Q: What does DFT-r2SCAN give for neutral Na_Ba in NaBaHgSb [F-43m] (supercell of 32 atoms)?
A: The mean radial displacement of the defect's first coordination shell (positive outward) is -0.228 angstrom and the largest atomic shift in the host crystal is 0.357 angstrom.

Q: What does DFT-r2SCAN give for neutral V_Fe in Fe₄Cu₃CdO₁₂ [Im-3] (supercell of 40 atoms)?
A: The mean radial displacement of the defect's first coordination shell (positive outward) is 0.178 angstrom and the largest atomic shift in the host crystal is 0.446 angstrom.

Q: What does DFT-r2SCAN give for neutral Pt_Mg in Mg₂Pt₃Ga₂ [R-3m] (supercell of 28 atoms)?
A: The mean radial displacement of the defect's first coordination shell (positive outward) is -0.040 angstrom and the largest atomic shift in the host crystal is 0.180 angstrom.

Q: What does DFT-r2SCAN give for neutral Ga_In in InGa₃P₂As₂ [P-4m2] (supercell of 32 atoms)?
A: The mean radial displacement of the defect's first coordination shell (positive outward) is -0.133 angstrom and the largest atomic shift in the host crystal is 0.134 angstrom.

Task: estimate the DFT-r2SCAN result for neutral V_O (next to 2 Ti) in SrMg₂Ti₂O₇ [Imm2] (supercell of 24 atoms).
Answer: mean radial displacement of the defect's first coordination shell (positive outward) -0.025 angstrom and largest atomic shift in the host crystal 0.099 angstrom

Task: estimate the DFT-r2SCAN result for neutral V_Pb (site 2 of 2) in MgPb₄S₅ [Immm] (supercell of 30 atoms).
Answer: mean radial displacement of the defect's first coordination shell (positive outward) 0.114 angstrom and largest atomic shift in the host crystal 0.354 angstrom

Task: estimate the DFT-r2SCAN result for a neutral Ge-on-Ni antisite (5-fold site) in La2Ni3IrGe4 [P4mm] (30-atom cell).
Answer: mean radial displacement of the defect's first coordination shell (positive outward) 0.183 angstrom and largest atomic shift in the host crystal 0.276 angstrom

Task: estimate the DFT-r2SCAN result for neutral V_N in Mn₂RuC₆N₆ [P-31m] (supercell of 30 atoms) (remark: doubtful).
Answer: mean radial displacement of the defect's first coordination shell (positive outward) -0.246 angstrom and largest atomic shift in the host crystal 1.034 angstrom

Q: What does DFT-PBEsol give for neutral V_Sn in SnGe₅Se₅Te [P3m1] (supercell of 48 atoms)?
A: The mean radial displacement of the defect's first coordination shell (positive outward) is -0.020 angstrom and the largest atomic shift in the host crystal is 0.373 angstrom.

Task: estimate the DFT-r2SCAN result for a neutral Cs vacancy in CsCu3S2 [P-3m1] (36-atom cell).
Answer: mean radial displacement of the defect's first coordination shell (positive outward) 0.023 angstrom and largest atomic shift in the host crystal 0.033 angstrom

Q: What does DFT-r2SCAN give for neutral V_Sn (site 3 of 6) in CoAu₂Cu₃Sn₆ [P3m1] (supercell of 36 atoms)?
A: The mean radial displacement of the defect's first coordination shell (positive outward) is -0.045 angstrom and the largest atomic shift in the host crystal is 0.087 angstrom.

Q: What does DFT-r2SCAN give for neutral V_Fe (site 2 of 4) in Fe₁₁Co₅ [P4/mmm] (supercell of 32 atoms)?
A: The mean radial displacement of the defect's first coordination shell (positive outward) is -0.082 angstrom and the largest atomic shift in the host crystal is 0.082 angstrom.

Q: What does DFT-r2SCAN give for a neutral Hg vacancy in Cu2HgSnS2Te2 [C2] (32-atom cell)?
A: The mean radial displacement of the defect's first coordination shell (positive outward) is -0.202 angstrom and the largest atomic shift in the host crystal is 0.350 angstrom.

Task: estimate the DFT-PBEsol result for neutral Ga_Y in Y₂IrNi₃Ga₄ [P-4m2] (supercell of 30 atoms).
Answer: mean radial displacement of the defect's first coordination shell (positive outward) -0.040 angstrom and largest atomic shift in the host crystal 1.158 angstrom

Q: What does r2SCAN+D3(BJ) give for neutral In_S in In₂SeS [P-3m1] (supercell of 32 atoms)?
A: The mean radial displacement of the defect's first coordination shell (positive outward) is 0.006 angstrom and the largest atomic shift in the host crystal is 0.167 angstrom.

Q: What does DFT-r2SCAN give for neutral V_Zn in Zr₂Cu₂Zn [P4/mbm] (supercell of 30 atoms)?
A: The mean radial displacement of the defect's first coordination shell (positive outward) is 0.039 angstrom and the largest atomic shift in the host crystal is 0.134 angstrom.